Computed values

formula & space group & system & theory & calculated band gap [eV] \\
\hline
In2GaAsSb2 & P-4m2 & - & SOGGA11 & 0.00 \\
C1 N2 Nb2 Ti1 & I4/mmm, #139 & - & LAK & 0.00 \\
CuTaAl6 & P4/mmm & on the lattice of TiTaAl6 & HISS & 0.00 \\
F4 O2 Rb2 Te1 & I4/m, #87 & -2.4% [001] uniaxial strain & DFT (PBEsol) & 3.29 \\
magnesium zinc sulfide MgZnS₂ & P3m1, #156 & +3% uniaxial deformation along [11̄00], cell otherwise fixed & vdW-DF-cx & 2.33 \\
Al2 O6 Si1 Zn1 & R3, #146 & - & DFT (r2SCAN) & 5.44 \\
Ag2 Ge1 Mg1 S4 & I4̄, #82 & - & DFT (PBEsol) & 1.12 \\
HfZr2SnC4 & P3m1 & - & DFT-LDA & 0.66 \\